compound	case	method	remark	result
β-Si3N4(0001) with 6.0 F and 6.0 NH per nm²	F atom (bonded to N of the surface) of reacted F2 (split into F (on N) and F (on Si)), areal coverage of 0.67 per square nanometer	r²SCAN ΔSCF on r²SCAN+rVV10 geometries	not checked against measurements; other products may be lower	initial-state part of the F 1s shift (relative to F bonded to F in gaseous F2) -1.94 eV
amorphous Al2O3 with 7.2 F per nm²	F atom (bonded to Mo; F-Mo 1.82 Å; one of 4 alike) of intact adsorbed MoF6, coverage 0.90 per nm²	r²SCAN ΔSCF on r²SCAN+rVV10 geometries	not checked against measurements; one small patch, and a learned potential made the glass; the surface is metastable, as it has a lower form; at best metastable, as a reacted form is lower	initial-state part of the F 1s shift (relative to F bonded to Mo in gaseous MoF6) 1.33 eV